* ytterbium nickel germanide (YbNi2Ge2) in I4/mmm, (101) slab, terminated by a half-occupied layer of Yb over Ni: r²SCAN outward displacement of the outermost Yb atoms relative to the slab centre -0.29 angstrom
* cubic F6FeKRb2(100) surface, terminated by a half-occupied layer of Rb over F: r2SCAN+U outward displacement of the outermost Rb atoms relative to the slab centre -0.46 angstrom
* L12 Rh3Ti(110) surface, terminated by a half-occupied layer of Rh over TiRh: r²SCAN outward displacement of the outermost Rh atoms relative to the slab centre -0.14 angstrom
* Li2O in Pnma, (101) surface, ending in Li2O over Li: r²SCAN (remark: The electron affinity lies outside the usual range, so it may be wrong) outward displacement of the outermost O atoms relative to the slab centre 0.06 angstrom
* dipotassium pentafluoroaluminate (K2AlF5) in P4/mmm, (100) slab, terminated by a half-occupied layer of K over 2 F: r²SCAN outward displacement of the outermost K atoms relative to the slab centre -0.28 angstrom
* Th3P4-type Nd3S4(100) surface, terminated by a half-occupied layer of Nd over 2 S: r²SCAN outward displacement of the outermost Nd atoms relative to the slab centre -0.24 angstrom
* lanthanum bismuth oxide (LaBiO4) in C2/c, (010) slab, terminated by 2 O over La: r²SCAN outward displacement of the outermost O atoms relative to the slab centre -0.08 angstrom
* barium scandium bismuth sulfide (Ba2Sc2Bi2S) in I4/mmm, (001) slab, terminated by Ba over Bi: r2SCAN+rVV10 outward displacement of the outermost Ba atoms relative to the slab centre 0.00 angstrom
* Br3RhTe6(10-10) surface in R-3c, terminated by Br over Te, Te, Te and RhBr: r2SCAN+rVV10 outward displacement of the outermost Br atoms relative to the slab centre 0.00 angstrom
* CdC6O4Cl2·3H2O in C2/c, (011) surface, ending in O (out of OH) over H (out of OH) and Cl: r2SCAN+rVV10 outward displacement of the outermost O atoms relative to the slab centre -0.08 angstrom
* copper (Cu) in R-3m, (10-11) slab, terminated by Cu over Cu and Cu: r²SCAN outward displacement of the outermost Cu atoms relative to the slab centre -0.12 angstrom
* Ca-Ni-Zn compound Ca4Ni2Zn3 in C2/m, (010) slab, terminated by Ca4Ni2Zn3 over Ca4Ni2Zn3: r²SCAN outward displacement of the outermost Ca atoms relative to the slab centre 0.16 angstrom, outward displacement of the outermost Ni atoms relative to the slab centre -0.29 angstrom, outward displacement of the outermost Zn atoms relative to the slab centre -0.15 angstrom
* In4SeTe3(010) surface in P2/c, terminated by In2Te2 over In2TeSe: r2SCAN+rVV10 outward displacement of the outermost In atoms relative to the slab centre 0.03 angstrom, outward displacement of the outermost Te atoms relative to the slab centre -0.08 angstrom
* Nb4B3C2 in Cmcm, (110) surface, ending in Nb over Nb and C: r²SCAN outward displacement of the outermost Nb atoms relative to the slab centre -0.11 angstrom
* Pu-In compound PuIn3 in Pm-3m, (110) slab, terminated by a half-occupied layer of In over PuIn: r²SCAN outward displacement of the outermost In atoms relative to the slab centre -0.14 angstrom
* vanadium phosphide (V5P3) in P63/mcm, (10-12) slab, terminated by P over V: r²SCAN outward displacement of the outermost P atoms relative to the slab centre 0.04 angstrom